## Sn6CaBa2 (P-3m1)
r²SCAN results
density of states at the Fermi level with spin-orbit coupling: 0.51 per eV per atom